polar orthorhombic (Pca21) HfO2 with La on 6.25% of the cation sites and compensating vacancies on 1.56% of the O sites, with the dopants filling adjacent cation planes in turn, normal to the polar phase's b axis, no applied stress, Hf30La2O63 model cell, single-domain crystal, axis convention: 1 the longest axis, 3 parallel to P on the fluorite-referenced branch by hybrid DFT (HSE06) (remark: not checked against measurements) → C44 92 GPa, C55 74 GPa, C66 115 GPa